First-principles data

AuCu6Pd5 (Immm)
functional: r²SCAN
Pd 4d PDOS at E_F (states/eV/Pd atom): 0.19
Cu 3d PDOS at E_F (states/eV/Cu atom): 0.15
Au 5d PDOS at E_F (states/eV/Au atom): 0.034

Ba2Pd2Si (Fdd2)
functional: r²SCAN
Ba 5d PDOS at E_F (states/eV/Ba atom): 0.14
Pd 4d PDOS at E_F (states/eV/Pd atom): 0.030
Si 3p PDOS at E_F (states/eV/Si atom): 0.070

CoGaRh2 (P4/mmm)
functional: r²SCAN
Rh 4d PDOS at E_F (states/eV/Rh atom): 0.60
Co 3d PDOS at E_F (states/eV/Co atom): 0.73
Ga 4s PDOS at E_F (states/eV/Ga atom): 0.024
Ga 4p PDOS at E_F (states/eV/Ga atom): 0.086

MgP2Pt7Sb2 (I4/mmm)
functional: r²SCAN
Pt 5d PDOS at E_F (states/eV/Pt atom): 0.30
Sb 5s PDOS at E_F (states/eV/Sb atom): 0.062
Sb 5p PDOS at E_F (states/eV/Sb atom): 0.45
P 3p PDOS at E_F (states/eV/P atom): 0.48